[GGA-PBEsol] ZrTaC2 (No. 123): resistivity times mean free path, ρλ (mean over directions) = 9.853 10⁻¹⁶ Ω m², resistivity times mean free path, ρλ (in the basal plane) = 10.16 10⁻¹⁶ Ω m², resistivity times mean free path, ρλ (along c) = 9.295 10⁻¹⁶ Ω m², Poisson's ratio (Hill average) = 0.206, longitudinal speed of sound in a polycrystal = 7.385 km/s, transverse speed of sound in a polycrystal = 4.495 km/s
[GGA-PBEsol] AuAg2In (No. 164): resistivity times mean free path, ρλ (mean over directions) = 9.485 10⁻¹⁶ Ω m², resistivity times mean free path, ρλ (in the basal plane) = 8.691 10⁻¹⁶ Ω m², resistivity times mean free path, ρλ (along c) = 11.60 10⁻¹⁶ Ω m², Poisson's ratio (Hill average) = 0.410, longitudinal speed of sound in a polycrystal = 3.288 km/s, transverse speed of sound in a polycrystal = 1.286 km/s
[r²SCAN] PtCuAl (No. 156): resistivity times mean free path, ρλ (mean over directions) = 8.145 10⁻¹⁶ Ω m², resistivity times mean free path, ρλ (in the basal plane) = 8.342 10⁻¹⁶ Ω m², resistivity times mean free path, ρλ (along c) = 7.779 10⁻¹⁶ Ω m², Poisson's ratio (Hill average) = 0.346, longitudinal speed of sound in a polycrystal = 4.620 km/s, transverse speed of sound in a polycrystal = 2.242 km/s
[r²SCAN] α-titanium: resistivity times mean free path, ρλ (mean over directions) = 12.02 10⁻¹⁶ Ω m², resistivity times mean free path, ρλ (in the basal plane) = 13.01 10⁻¹⁶ Ω m², resistivity times mean free path, ρλ (along c) = 10.42 10⁻¹⁶ Ω m², Poisson's ratio (Hill average) = 0.305, longitudinal speed of sound in a polycrystal = 6.401 km/s, transverse speed of sound in a polycrystal = 3.392 km/s; vs lab value: Poisson's ratio 0.34 (>99% purity), longitudinal speed of sound 6100 m/s, or 6.1 km/s (typical value), transverse speed of sound 3.1 km/s
[GGA-PBEsol] LuAu2 (No. 139), with the lattice vectors of ScAu2: resistivity times mean free path, ρλ (mean over directions) = 14.58 10⁻¹⁶ Ω m², resistivity times mean free path, ρλ (in the basal plane) = 14.79 10⁻¹⁶ Ω m², resistivity times mean free path, ρλ (along c) = 14.18 10⁻¹⁶ Ω m², Poisson's ratio (Hill average) = 0.348
[GGA-PBEsol] ZrAu2 (I4/mmm): resistivity times mean free path, ρλ (mean over directions) = 30.67 10⁻¹⁶ Ω m², resistivity times mean free path, ρλ (in the basal plane) = 27.00 10⁻¹⁶ Ω m², resistivity times mean free path, ρλ (along c) = 42.13 10⁻¹⁶ Ω m², Poisson's ratio (Hill average) = 0.399
[GGA-PBEsol] PdAuSnSb (P3m1): resistivity times mean free path, ρλ (mean over directions) = 11.51 10⁻¹⁶ Ω m², resistivity times mean free path, ρλ (in the basal plane) = 10.18 10⁻¹⁶ Ω m², resistivity times mean free path, ρλ (along c) = 15.58 10⁻¹⁶ Ω m², Poisson's ratio (Hill average) = 0.370, longitudinal speed of sound in a polycrystal = 3.711 km/s, transverse speed of sound in a polycrystal = 1.684 km/s
[GGA-PBEsol] vanadium diboride (No. 191), with the lattice vectors of TaB2: resistivity times mean free path, ρλ (mean over directions) = 7.511 10⁻¹⁶ Ω m², resistivity times mean free path, ρλ (in the basal plane) = 8.257 10⁻¹⁶ Ω m², resistivity times mean free path, ρλ (along c) = 6.361 10⁻¹⁶ Ω m², Poisson's ratio (Hill average) = 0.119, longitudinal speed of sound in a polycrystal = 8.802 km/s, transverse speed of sound in a polycrystal = 5.790 km/s